Computed values

AuLaSrTe3 in Cmcm; r2SCAN+rVV10; electron density of states mass: 1.1 m_e; effective density of conduction states at 300 K: 2.7e+19 per cm³; distance to the next conduction band: 0.00 eV; hole mass: 0.62 m_e; hole density of states mass: 0.76 m_e; effective density of valence states at 300 K: 1.7e+19 per cm³